First-principles data

Task: estimate the hybrid DFT (HSE06) result for a (10-10) film of Ca2YGa6 (about 13 Å thick ({11-20} on the underlying hexagonal axes), with Sc for the outermost Ca).
Answer: computed band gap 0.0 eV

Q: What does hybrid DFT (HSE06) give for a neutral missing O atom in Zn2Hg2OF6 [Fd-3m, No. 227] (44-site supercell)?
A: The computed largest energy gap near the Fermi level is 2.658 eV and the computed occupied-unoccupied gap is 2.658 eV.